Computed values

Experiment gives unstrained ZnGeP2 (chalcopyrite, I-42d) a hole mass of 0.5 m_e. vdW-DF2 predicts that chalcopyrite ZnGeP2 (space group I-42d) (-1.5% biaxial strain parallel to (110), zero out-of-plane strain) has a directionally averaged hole effective mass (harmonic mean) of 0.124 m0, an E_strain of 5.171 meV atom⁻¹ and a mean in-plane stress σ∥ (positive = tensile) of -2.397 GPa.

MACE-MPA-0 (machine-learned potential) predicts that VSnPtTe6 (space group Cm) has a lowest zone-center optical phonon frequency (negative if imaginary) of 38.94 cm⁻¹.